DFT results

| Compound | System | Method | Remark | Work function of the uncoated surface [eV] |
|---|---|---|---|---|
| bare Al(111) | ordered monolayer of the carboxylic acid C19H38O2 (R-COOH → RCOO* + ½ H2, R = octadecyl), 4.15 molecules per nm², 2 per cell | optB88-vdW on rev-vdW-DF2 geometries | not checked against measurements; noisy by about 0.05 eV | 4.21 |
| clean copper (110) surface | ordered monolayer of the amine C10H6F17N (R-NH2 → RNH2*, R = 1H,1H,2H,2H-perfluorodecyl), coverage 3.19 molecules nm⁻², 2 per surface cell | rev-vdW-DF2 | not checked against measurements | 4.73 |